First-principles data

* entrance-channel complex of the protolysis TaBr₅(g) + (CH₃)₃CNH₂(g) → Ta((CH₃)₃CNH)Br₄(g) + HBr(g), singlet: ωB97X-D3(BJ) r_Ta–Br (bond cleaved in the reaction) 2.48 angstrom, Mayer bond order of the Ta–Br bond broken in the reaction 1.11, r_H–N (bond cleaved in the reaction) 1.02 angstrom, Mayer bond order of the H–N bond broken in the reaction 0.95, Ta–N distance (bond formed in the reaction) 2.35 angstrom, Mayer bond order of the Ta–N bond formed in the reaction 0.42